- TiWCP [R3m], (11-20) face, 4.7 Å thick film: PET-OMat-S (machine-learned potential) E_surf 1.9 J/m²
- CaNiGeH [P4/nmm], (100) face, 5.9 Å thick film: PBE (remark: doubtful: it includes the strain energy of another functional's geometry) E_surf 1.0 J/m²
- Au2In4Ag3Sn [Amm2]: PBE (remark: doubtful: it includes the strain energy of another functional's geometry) energy of mixing ΔE_mix (reference states: AuIn2Sn2 and AuIn2Ag2, both in space group Fmm2) 16.26 meV per atom
- RhCo [R-3m], (10-10) face, 3.8 Å thick film: PBEsol magnetization M 1.4 μB/atom
- rutile titanium dioxide, neutral titanium vacancy (VTi), 24 atoms/cell: mBJ total spin moment per cell 4 μB, highest spin moment of any atom 0.707 μB
- Ta2NbIr [Fm-3m]: optB86b-vdW electronic density of states near the Fermi level (within about 0.2 eV) 0.454 states/eV per atom, average electron speed at the Fermi level 3.551 10⁵ m/s
- NaNO2 [Imm2], (010) surface, 8.1 Å film: r²SCAN E_surf 0.5 J/m²
- ZrO2 [P42/nmc], neutral O interstitial, 24-atom cell, O-rich: WC (remark: doubtful: it includes the strain energy of another functional's geometry) formation energy E_f 1.7 eV
- TiSi4C5 [R3m], neutral carbon vacancy (VC) (site 5 of 5), 40 atoms/cell: PBEsol mean outward relaxation of the nearest neighbours around the defect 0.055 Å, largest displacement of a host atom 0.067 Å
- FeCo2Ni3Pd2 [Pm]: PBEsol volumetric mass density 9.981 g/cm³, ⟨d_NN⟩ 2.526 Å, a 5.093 Å, cell length b 2.566 Å, cell parameter along the c axis 7.163 Å, β (conventional cell) 90.13 degrees
- SnGe4SiN8 [C2/m], C substituting for N (next to 3 Ge and 1 Si), 6.25% C: PBE+D3(BJ) (remark: doubtful) total spin moment per cell 0.375 μB, highest spin moment of any atom 0.216 μB
- LiC6 [Cmmm], O substituting for C, 1 in 24: PBE+D3 electronic density of states near the Fermi level (within about 0.4 eV) 0.109 states/eV per atom
- NbVC [P3m1], neutral V-on-Nb antisite, 27-atom cell: PBEsol electronic density of states near the Fermi level (within about 0.4 eV) 0.635 states/eV per atom
- TaNbO3 [Cm]: PBEsol formation energy per atom -2.4 eV/atom
- Zn3SSe2 [P63mc], neutral Zn vacancy (next to 4 Se), 36-atom cell: PBE mean outward relaxation of the nearest neighbours around the defect -0.138 Å, largest displacement of a host atom 0.153 Å
- MgHgZn2Te4 [P-4m2], copper substitutional on zinc (CuZn), 1-in-8 replacement: PBE a 4.466 Å, cell parameter along the c axis 12.91 Å, average distance from the dopant site to its 4 nearest neighbors 2.614 Å, ΔV/V (per-atom volumes) -0.979 %